Calculated properties

r2SCAN+U predicts that tetragonal Sr2AlWO6 in I4/mmm has an E(VB) − E(VB−1) in the spin channel of the valence-band maximum of 2.00 eV.
DFT (r2SCAN) predicts that monoclinic FeGa2Se2S2 in C2 has an E(VB) − E(VB−1) in the spin channel of the valence-band maximum of 0.87 eV.
DFT (r2SCAN) predicts that orthorhombic Ba2Pu2O7 in Imma has an E(VB) − E(VB−1) in the spin channel of the valence-band maximum of 0.00 eV.
r2SCAN+U predicts that tetragonal ZrTaVO6 in P42nm has an E(VB) − E(VB−1) in the spin channel of the valence-band maximum of 0.00 eV.